[r²SCAN] CsCl-type titanium monoaluminide, (100) face: surface energy γ = 1.9 J/m²
[r²SCAN] tetragonal Pt8In2As in No. 123, (113) face: surface energy γ = 1.4 J/m²
[r²SCAN] orthorhombic FeCoB in No. 69, (100) face: surface energy γ = 2.7 J/m²
[r²SCAN] trigonal NaSc2S3 in No. 164, (10-12) face: surface energy γ = 0.5 J/m²